Co/InGaP2(001) contact | r2SCAN with HSE06 band edges (remark: this method failed a lab check: a barrier's change between two contacts on one III–V crystal; this method failed a lab check: a barrier's change between two nitrides or other such compounds on Si or Ge) | electron barrier 0.79 eV | hole barrier 0.94 eV
Sr-terminated SrZrO3(101) (orthorhombic perovskite type) covered by Re(0001) | r2SCAN+rVV10 with HSE06 band edges | electron barrier 1.89 eV
MgAl2O4(001) (spinel type) covered by Ta(110) | r2SCAN+rVV10 with HSE06 band edges | electron barrier 2.93 eV
α-FeSi2 on BeTe(110) | r2SCAN with HSE06 band edges (remark: this method failed a lab check: a barrier's change between two contacts on one III–V crystal; this method failed a lab check: a barrier's change between two nitrides or other such compounds on Si or Ge) | electron barrier 1.54 eV | hole barrier 0.87 eV
monolayer HfS2 contacted by Ru(0001) | r2SCAN+rVV10 with HSE06 band edges (remark: this method failed a lab check: a barrier's change between two contacts, against spectra) | electron barrier 0.332 eV | hole barrier 1.721 eV
L10 MnPt(101) deposited on trigonal SiO2(10-10) | r2SCAN+rVV10 with HSE06 band edges (remark: this method failed a lab check: a barrier's change between two metals on one substrate) | electron barrier 4.20 eV | hole barrier 3.67 eV
B2 HoMg(111) deposited on trigonal HfS2(0001) | r2SCAN+rVV10 with HSE06 band edges (remark: this method failed a lab check: a barrier's change between two metals on one substrate; 4f levels left out) | electron barrier 0.32 eV | hole barrier 1.53 eV
bcc Li(110) deposited on monoclinic Ga2O3(100) | r2SCAN+rVV10 with HSE06 band edges (remark: this method failed a lab check: a barrier's change between two metals on one substrate) | electron barrier -0.10 eV | hole barrier 4.26 eV
Sc3Si5 on AlGaN2(0001) | r2SCAN with HSE06 band edges (remark: this method failed its lab check) | electron barrier 1.92 eV | hole barrier 2.27 eV
monolayer WSi2N4 contacted by Bi(0001) | r2SCAN+rVV10 with HSE06 band edges (remark: this method failed a lab check: a barrier's change between two contacts, against spectra) | electron barrier 0.823 eV | hole barrier 1.871 eV
Ti3SiC2/GaN(10-10) contact | r2SCAN with HSE06 band edges (remark: this method failed its lab check) | electron barrier 0.68 eV | hole barrier 2.47 eV [expt.: Ti3SiC2 on GaN: Schottky barrier for holes 0.7 eV (p-type; sputtered Ti-Si-C film annealed at 1073 K to form Ti3SiC2, current-voltage)]
phosphorus substitutional impurity on the silicon site at the interface between Mo(110) and 4H-SiC(0001), 1.22×10¹⁴ per cm² | DFT-HSE06 (remark: the cell has a built-in field; a lone dopant may differ; an idealized interface; the same calculation in r2SCAN failed its lab check on Si and Ge) | electron barrier 1.84 eV | hole barrier 1.30 eV